With LDA on rescaled PBEsol geometries, we obtain for the step along [010] on the Al-ended (100) surface of RuAl (Pm-3m) (unreconstructed, one layer high, from the vicinal (401) surface with terraces 11.9 Å wide, lowest-energy edge termination in PBEsol at midway chemical potentials, whose least coordinated atom is Al with 6 neighbours, with 0.5 more Al atoms per period than the crystal and its terraces would have) (remark: such dipoles came out smaller than the few measured ones) a step dipole moment per period (positive if it lowers the work function) of -0.446 D.
Calculations on the step along [3-31] on the (110) surface of WSi2 (C11b structure, unreconstructed, one layer high, from the vicinal (3 2 -3) surface with terraces 5.7 Å wide) with LDA on rescaled PBEsol geometries (remark: such dipoles came out smaller than the few measured ones) yield a step dipole moment per period (positive if it lowers the work function) of -0.055 D.